Task: estimate the DFT (r2SCAN) result for Mg3HfTi5O3N6 (I4mm, tetragonal).
Answer: formation energy -2.24 eV per atom

Q: What does HSEsol give for K8Ba8Nb8TeS31 (P1, triclinic)?
A: The formation energy is -1.57 eV per atom.